Computed values

- alpha-quartz germanium(IV) oxide (P3121), migration of the Fe interstitial, path: the lowest for long-range travel along one line, charge +2: DFT (PBEsol) (remark: a rival form or path lies close; the supercell may bias an open shell's anisotropy; not checked against measurements) minimum eigenvalue of ΔPij = Pij(saddle) − ⟨Pij(ground state)⟩, averaged over orientations, P being the elastic dipole tensor (positive for expansion) -1.2 eV, middle eigenvalue of ΔP = P_saddle − ⟨P_ground state⟩, with ⟨ ⟩ the average over orientations (positive for lattice expansion) -0.5 eV, largest eigenvalue of ΔPij = Pij(saddle) − ⟨Pij(ground state)⟩ averaged over orientations (positive for lattice expansion) 4.7 eV
- boron nitride (F-43m), migration of the Pt interstitial, path: the lowest for long-range travel, charge 0: DFT (PBEsol) (remark: not checked against measurements) minimum eigenvalue of ΔPij = Pij(saddle) − ⟨Pij(ground state)⟩, averaged over orientations, P being the elastic dipole tensor (positive for expansion) -6.9 eV, middle eigenvalue of ΔP = P_saddle − ⟨P_ground state⟩, with ⟨ ⟩ the average over orientations (positive for lattice expansion) -3.6 eV, largest eigenvalue of ΔPij = Pij(saddle) − ⟨Pij(ground state)⟩ averaged over orientations (positive for lattice expansion) 2.0 eV